First-principles data

monoclinic Zr3Au6Fe2Co in C2/m, monoclinic was studied in DFT (PBEsol), where its mean bond length between the Au site and its 12 nearest neighbours equals 2.830 angstrom.